iron cobalt nickel boride (Fe2CoNiB4) (space group Pm), (100) biaxial strain, ε = -1.5%; PBE; net spin moment 0.15 Bohr magnetons per atom
K2NCl (space group P-6m2); PET-MAD-S 1.6 (machine-learned potential); average volume per atom 27.4 Å3/atom
beta-Mo2N; PBE; electronic DOS in a window of about ±0.2 eV centered on the Fermi energy 0.669 states/eV per atom
ordered RuGe0.25Si0.75 (space group R3), (11-20) biaxial strain, ε = +3.6%; r2SCAN0 (remark: doubtful: the step to a band edge, which was taken from another method's bands, may not hold here); calculated E_g 1.21 eV